First-principles data

Formula  Space group  Functional  Remark  ω_max(Γ) [cm^-1]
magnesium hexafluorozirconate  No. 148  r²SCAN  without LO-TO splitting  655
K2LiP  No. 160  optB88-vdW  doubtful: it relaxed to a cell whose proportions differ from the given one's by over 8%; without LO-TO splitting  296
KBr2  C2/m  GGA-PBEsol  without LO-TO splitting  212
Rh3In  No. 221  HSE  without LO-TO splitting  226